First-principles data

Task: estimate the r2SCAN result for Zn4Cu3PdLa2 in No. 115.
Answer: CIE L* 85, CIELAB a* 0.00, CIELAB b* (+ yellow, − blue) 10 and C*ab 10

Q: What does r2SCAN+rVV10 give for Y4Te3S in No. 166?
A: The CIE L* is 61, the CIELAB a* is 20, the CIELAB b* (+ yellow, − blue) is 21 and the C*ab is 29.

Q: What does r2SCAN give for InSr2Ge2 in No. 127?
A: The CIE L* is 76, the CIELAB a* is 0.00, the CIELAB b* (+ yellow, − blue) is 3 and the C*ab is 3.

Task: estimate the r2SCAN result for In2ScSr in No. 123.
Answer: CIE L* 80, CIELAB a* -1, CIELAB b* (+ yellow, − blue) 5 and C*ab 5

Q: What does r2SCAN give for Au7Sr2Sb in No. 115?
A: The CIE L* is 79, the CIELAB a* is 4, the CIELAB b* (+ yellow, − blue) is 9 and the C*ab is 10.

Q: What does r2SCAN give for PtPd4Mg in No. 65?
A: The CIE L* is 85, the CIELAB a* is 1, the CIELAB b* (+ yellow, − blue) is 3 and the C*ab is 3.

Task: estimate the r2SCAN result for Hf2Ta2Pd in I4/mmm.
Answer: CIE L* 80, CIELAB a* -1, CIELAB b* (+ yellow, − blue) 1 and C*ab 2

Q: What does r2SCAN+rVV10 give for Bi4Ag3CaBa2 in No. 115?
A: The CIE L* is 71, the CIELAB a* is -1, the CIELAB b* (+ yellow, − blue) is -4 and the C*ab is 5.

Task: estimate the r2SCAN result for Rh5VTi2 in No. 55.
Answer: CIE L* 81, CIELAB a* 1, CIELAB b* (+ yellow, − blue) -3 and C*ab 3

Q: What does r2SCAN give for In5Ni2La4 in No. 10?
A: The CIE L* is 79, the CIELAB a* is 0.00, the CIELAB b* (+ yellow, − blue) is 4 and the C*ab is 4.

Task: estimate the r2SCAN result for Pd3CuAg2 in P-3m1.
Answer: CIE L* 81, CIELAB a* 0.00, CIELAB b* (+ yellow, − blue) 3 and C*ab 3

Q: What does r2SCAN give for Ir2EuSi2 in No. 139?
A: The CIE L* is 72, the CIELAB a* is 1, the CIELAB b* (+ yellow, − blue) is 6 and the C*ab is 6.

Q: What does r2SCAN give for AgSc3O in No. 140?
A: The CIE L* is 73, the CIELAB a* is 4, the CIELAB b* (+ yellow, − blue) is 1 and the C*ab is 4.

Q: What does r2SCAN give for Sn3PtCa in No. 107?
A: The CIE L* is 81, the CIELAB a* is 0.00, the CIELAB b* (+ yellow, − blue) is -2 and the C*ab is 2.

Task: estimate the r2SCAN result for TiAsTe in No. 71.
Answer: CIE L* 75, CIELAB a* 2, CIELAB b* (+ yellow, − blue) -3 and C*ab 4

Q: What does r2SCAN give for Au4AgMg2Y in No. 166?
A: The CIE L* is 84, the CIELAB a* is 5, the CIELAB b* (+ yellow, − blue) is 7 and the C*ab is 8.